Task: estimate the DD-RSH-CAM result for interstitial Ru in anatase TiO2 (space group I41/amd) (remark: a lower state may be missing; less sure for a partly filled d or f shell; this method missed its lab check).
Answer: E(2+/3+) - E_VBM 3.10 eV, E_CBM - E(2+/3+) 1.56 eV, E(0/2+) - E_VBM 4.39 eV and E_CBM - E(0/2+) 0.27 eV

Q: What does HSE06 give for a Hf atom (bonded to 6 O at 1.98 to 2.22 Å; 2.3 Å from the defect's centre; 3.7 Å into the amorphous HfO2 from the interface) at an O vacancy (charge +2; 4.1 Å into the amorphous HfO2 from the interface) in a stack of amorphous HfO2/amorphous Al2O3 heterostructure (remark: one small model of the interface)?
A: The IAO atomic charge of hafnium in the electronic ground state is 1.56 e.

Q: What does RPBE on r²SCAN+rVV10 geometries give for a shorted capacitor of wurtzite GaN (0001) between Pd(111) electrodes (8 cation planes thick, fcc Pd strained to fit the film, abrupt single-domain model) (remark: not checked against measurements)?
A: The normal component of the electric field within the film (negative if directed against the polarisation) is -1.2 MV/cm.

Q: What does CCSD(T)//ωB97X-D3(BJ) give for the gas-phase DEA channel SnH3(CH=CH2) + e⁻ → C2H3⁻ + SnH3 (remark: not checked against measurements)?
A: The thermochemical threshold at 0 K is 2.58 eV.

Task: estimate the RPBE//rev-vdW-DF2 result for 3R-zirconium dichloride (remark: not checked against measurements).
Answer: ΔGf(200 °C) from Zr(s) and Cl2(g, 1 bar), harmonic approximation -1.243 eV per atom, ΔGf(300 °C) from Zr(s) and Cl2(g, 1 bar), harmonic approximation -1.183 eV per atom and ΔGf(400 °C) from Zr(s) and Cl2(g, 1 bar), harmonic approximation -1.124 eV per atom

Task: estimate the HSE06 on r²SCAN geometries result for an O atom (neighbours Ga at 1.86 Å (which has 3 O), In at 2.14 Å (5 O), In at 2.16 Å (6 O); 2.9 Å from the defect) at an O vacancy (charge +1; the missing O was bonded to 1 In, 1 Ga and 2 Zn; nearest metals Ga at 1.8 Å, Zn at 2.2 Å, Zn at 2.3 Å, In at 2.5 Å and Zn at 3.5 Å) in In-Ga-Zn oxide (amorphous, 2:1:3 metal atomic ratio) (remark: not checked against measurements; a learned potential made the glass; this form is never the stable one in HSE06).
Answer: A_iso(¹⁷O) -39.5 MHz, smallest-magnitude principal value of the ¹⁷O hyperfine tensor -31.3 MHz, principal ¹⁷O hyperfine coupling constant of intermediate magnitude -31.5 MHz and principal value of A(¹⁷O) with the largest magnitude -55.8 MHz

Q: What does rev-vdW-DF2//r²SCAN+rVV10 give for the reaction PhPO3H2 → C6H6O3P* + H* (by O-H scission; PhPO3H2 = phenylphosphonic acid) on amorphous HfO2 with 6.7 OH per nm² (1.19 nm² cell) (remark: not checked against measurements; one patch of a glass that a learned potential made)?
A: The reaction energy to the adsorbed products, relative to the separated reactants is -2.22 eV.

Q: What does r²SCAN-D4//ωB97X-D3(BJ) give for dissociative ionisation of gas-phase B2Cl4 by electron impact, giving BCl2⁺, neutral BCl2 and 2 outgoing electrons (parent molecule: diboron tetrachloride) (remark: not checked against measurements)?
A: The thermochemical threshold at 0 K is 11.42 eV.

Task: estimate the PW6B95-D3(BJ)//ωB97X-D3(BJ) result for the pre-reactive complex for gas-phase ligand exchange between Co(CH2CHCH2)(CO)3 and Al(CH3)2Cl to form CoCl(CO)3 and Al(CH2CHCH2)(CH3)2 (S = 0) (remark: not checked against measurements).
Answer: relative enthalpy at 298 K (vs. separated reactants) -42.7 kJ/mol

Q: What does r2SCAN give for a Ga atom (bonded to 4 O; 3.77 Å from the defect) at interstitial H (charge -1; as H on metal; nearest metals Zn at 1.6 Å, Zn at 1.7 Å, Zn at 2.4 Å, Zn at 2.8 Å and Ga at 3.5 Å) in amorphous Ga-Zn-O with Ga:Zn = 2:1 (remark: not checked against measurements; a learned potential made the glass; usually not the lowest form at this charge; includes a lasting rearrangement of the glass; without the cell's charged background, about 0.2 eV higher per unit of positive charge; with the core hole its sign may differ)?
A: The initial-state Ga 1s core-level shift (CLS) from the mean Ga binding energy in the defect-free film is -0.37 eV and the ΔEB(Ga 1s, initial state) with respect to the same site in the defect-free cell is -0.04 eV.

Q: What does HISS give for a Si dangling bond (backed by two O and one Si) near the interface of SiO2 on Si0.75Ge0.25(110) strained to Si (1.4 Å into the amorphous SiO2 from interface 1, total charge +1, reaction: Si-H + H in a bond of the channel → bare Si + H2) (remark: one path at one site in one model; the same calculation in HSE06 missed its lab check)?
A: The energy of the initial configuration referenced to the lone neutral dangling bond, a free H2 molecule and a hole at the Si0.75Ge0.25 VBM is -0.82 eV, the ΔE of the transition state vs. lone neutral DB, free H2 and one hole at E_VBM(Si0.75Ge0.25) is 0.79 eV and the EFS relative to isolated DB⁰ + H2(g) + h⁺ at the Si0.75Ge0.25 VBM is -0.56 eV.

Q: What does HISS give for nitrogen substituting for oxygen in amorphous indium gallium oxide with In:Ga = 1:2 (O site, d(O–Ga) = 1.84, 1.88 Å and d(O–In) = 2.17 Å in the pristine structure, EF = E_CBM, chemical potentials from ½N2 and ½O2) (remark: a learned potential made the glass; not checked against measurements, and a related check on crystals missed; one site in one model; includes a lasting rearrangement of the glass)?
A: The formation energy in charge state +1 is 5.87 eV.

Q: What does PBEsol on r²SCAN geometries give for an interstitial tungsten atom (W_i) in cubic niobium monocarbide (NbC) (space group #225) (remark: not checked against measurements; the ideal crystal is unstable in this method)?
A: The solution energy of W relative to bulk W is 10.41 eV.

Task: estimate the PBEsol result for AlN (wurtzite, anion-site occupancy: C 4.17%, O 4.17%) (Al48C2N44O2 cell at its equilibrium lattice parameters) (remark: the same calculation in r2SCAN+rVV10 missed its lab check).
Answer: piezoelectric coupling coefficient kt^2 8.5 %

Task: estimate the HSE06 result for LuPd2Sn (space group Fm-3m) (r2SCAN structure).
Answer: ρλ at constant λ 13.7 ×10⁻¹⁶ Ω m²

Q: What does r2SCAN give for Rh self-diffusion along the coherent interface of Rh(111) with Ru(0001) (surface cell ratio 1:1, misorientation 0°, Ru strain ε1 = -0.6%, ε2 = -0.6%) (remark: this method missed its lab check; an idealized interface)?
A: The activation energy for diffusion along [-101] (including any defect formation energy) is 3.64 eV, the activation energy for diffusion along [1-21] (including any defect formation energy) is 3.64 eV and the activation energy difference relative to bulk diffusion, along the easiest direction is -0.07 eV.

Task: estimate the binary-encounter-Bethe (BEB) theory on Hartree-Fock orbitals with an ωB97M-V threshold result for gaseous SiMeBr (name: bromo(methyl)silicon) (remark: not checked against measurements).
Answer: σ_ion (total, electron impact, 70 eV) 10.5 Å², σ_ion (total, electron impact, 100 eV) 9.81 Å², σ_ion (total, electron impact, 200 eV) 7.32 Å², σ_ion (total, electron impact, 500 eV) 4.09 Å² and σ_ion (total, electron impact, 1000 eV) 2.43 Å²

Q: What does B3LYP-D4/C-PCM with no outer waters give for aqueous-phase [WO3(OH)]− (T-4 geometry, singlet spin state)?
A: The bond length r(O-H) at the H bearing the most positive charge is 0.972 Å, the ZPVE is 54.7 kJ/mol and the tungsten coordination number (CN) is 4.

Q: What does PBEsol ΔSCF on HSE06 geometries give for an N atom (bonded to 3 Si at 1.72 to 1.80 Å; 3.5 Å from the defect's centre; 0.4 Å into the amorphous SiO2 from the interface) at a Si dangling bond (backed by three Si) (charge 0; spin moment 1 μB; 1.4 Å into the Si from the interface) in a stack of nitrided SiO2 on Si(001) (remark: atoms' shifts narrowly missed their lab check; one small model of the interface; the mean of any spin-split line)?
A: The depth of the N 1s core level below the Si valence band maximum, calibrated using one measured XPS peak is 397.89 eV.

Task: estimate the r²SCAN on HSE06 geometries result for the vacancy–tin complex (Vac_Zn–Sn_Zn) in B4 zinc(II) oxide (charge +1, spin 1/2, about C1 symmetry, nucleus: Zn with 4 O at 1.94 to 2.00 Å, 2.0 Å from the atom with the most spin) (remark: the isotropic part lacks core polarization).
Answer: ⁶⁷Zn Fermi contact parameter a -20.4 MHz and Zn-67 anisotropic HFCC A_dip (A∥ = A_iso + 2A_dip) -2.44 MHz

Task: estimate the r2SCAN result for the asymmetric 88° grain boundary (0 -1 1)/(2 3 -1) in δ-Ni2Si (remark: not checked against measurements).
Answer: GBE 0.63 J m-2

Task: estimate the r2SCAN result for 3C-SiC (F-43m) containing 1.8×10²¹ cm⁻³ of substitutional B_Si (3.7% of the Si sublattice) (periodically doped with neutral impurities, r2SCAN cell parameters from before doping, excluding SOC) (remark: not checked against measurements).
Answer: root-mean-square matrix element for hole scattering by dopants, multiplied by the cell volume, at wavevector transfer 0.83 Å⁻¹ and 0.26 eV from the band edge 15 eV Å³

Task: estimate the rev-vdW-DF2 result for Ti substituting for W in free-standing monolayer 2H-WSe2 (remark: such values missed their lab check).
Answer: E(0/+) - E_VBM -0.21 eV, donor ionization energy (0/+) 1.81 eV, position of the +1/0 defect transition level relative to E_vac -5.53 eV, acceptor ionization energy (−/0) 0.55 eV, E_CBM - E(−/0) 1.05 eV and position of the 0/-1 defect transition level relative to E_vac -4.76 eV

Q: What does r²SCAN with semicore states give for a Zn atom (bonded to 4 O at 1.91 to 2.11 Å) in a-InGaZnO4 model prepared by cooling at 270 K/ps (melt-quench model no. 4, without defects) (remark: such values missed their lab check; a learned potential made the glass)?
A: The C_Q(⁶⁷Zn) is -26.5 MHz.

Q: What does r²SCAN ΔSCF on r²SCAN+rVV10 geometries give for a surface Al atom (bonded to 3 O, and to C of the adsorbate; 0.7 Å above the adsorbate-free surface's top heavy atom) beside reacted SiMe3(OMe) (split into C3H9OSi (on Al and O) and CH3 (on Al)) on Al2O3(0001) (α phase, clean surface) (θ = 0.73 nm⁻²) (remark: its lab check passed, but had no case like this; other products may be lower)?
A: The ΔBE(Al 2p3/2) vs. the substrate peak is -0.71 eV, the Al 2p3/2 BE shift from the substrate line (initial-state part only) is -0.96 eV and the Al 2p3/2 final-state shift vs. the substrate line is 0.25 eV.

Q: What does scalar-relativistic PBE0 give for a free pair of neutral xenon atoms (lowest state found, referenced to the free atoms) (remark: the same calculation in r2SCAN missed its lab check on noble gases' repulsion below 80 eV)?
A: The interaction energy at a separation of 3.75 Å is 0.076 eV and the interaction energy at a separation of 4 Å is 0.026 eV.

Q: What does r²SCAN+rVV10 give for the reaction SiH3Cl(g) → SiH3* + Cl* (dissociative adsorption) at the two atoms of one dimer (bare Si and bare Si) on Cl-terminated Si(001)-2×1 (except at the reaction site) (A_cell = 2.36 nm²) (remark: its k-points omit Γ, so the gap may be too wide)?
A: The highest occupied level of the slab relative to the vacuum level before the reaction is -6.06 eV and the lowest unoccupied energy level of the starting slab with respect to vacuum is -4.90 eV.

Q: What does HSE06 ΔSCF on r²SCAN+rVV10 geometries give for a Cl atom (bonded to Zr, and to Si of the surface; one of 3 alike) of intact adsorbed ZrCl4 on clean (0001) surface of β-Si3N4 (θ = 0.67 nm⁻²) (remark: its lab check passed, but had no case like this; the surface is metastable, as it has a lower form)?
A: The Cl 2p3/2 BE (vs. E_vac of the adsorbate-free surface, one-point calibration to experiment) is 205.37 eV.

Task: estimate the HISS result for an O vacancy near the interface of HfO2/SiO2 on Si(001) (2.1 Å into the amorphous SiO2 from interface 2, the first interface of SiO2 with HfO2, at a site bonded to 2 Si) (remark: one site in one model; a metastable level in HSE06; includes a wider rearrangement of the stack; not converged with the cell's size; the same calculation in HSE06 missed its lab check).
Answer: +2/+1 CTL with respect to the VBM of Si 0.50 eV

Task: estimate the PBEsol on rescaled r²SCAN geometries (VASP) result for interstitial B atom at an intrinsic stacking fault (ISF) on (111) in cubic ruthenium metal (Ru) (space group #225) (with respect to its lowest-energy site in the bulk) (remark: not checked against measurements).
Answer: segregation energy at a site with 6 ruthenium neighbours, 2.3 Å from the fault centre 0.912 eV and segregation energy at a site with 6 ruthenium neighbours, 4.3 Å from the fault centre 0.072 eV

Task: estimate the HSE06-D3(BJ)//r²SCAN+rVV10 with a ωB97M-V cluster correction result for the etch step (*Ge)(*GeH)(*Si)Si(OH) + H2O(g) + H2O(g) → (*GeH)(*Si)Si(OH)2 + *GeH + H2O(g) (H2O breaking the Si-Ge back bond, with a second H2O as the proton's relay) on OH/H-terminated Si0.5Ge0.5(100) (OH on Si and H on Ge in each dimer, alternating sides of the row) (scission of the 2.39 Å bond at the Si center initially coordinated by one O (1.66 Å), one Si (2.36 Å) and two Ge (2.39, 2.47 Å), 1.22 nm² cell) (remark: not checked against measurements; one random arrangement of the alloy).
Answer: E(slab with both reactants co-adsorbed) − E(slab) − ΣE(isolated molecules) -1.24 eV, energy of reaction for infinitely separated reactants and products -0.30 eV, final-state energy relative to the separated reactants (products still adsorbed) -0.96 eV and desorption energy of the gas-phase product 0.66 eV

Task: estimate the rev-vdW-DF2 result for ScCpCl adsorbed on Sc/Si-terminated ScSi(010) (axes c < a < b) (remark: the program warned about an electronic state).
Answer: nearest surface Si distance from adsorbate Sc 2.61 Å, shortest bond from adsorbate Sc to surface Sc 3.32 Å, nearest surface Sc distance from adsorbate C 2.70 Å, nearest surface Sc distance from adsorbate H 2.26 Å, nearest surface Sc distance from adsorbate Cl 2.54 Å and maximum Sc–C bond distance in the adsorbate 2.48 Å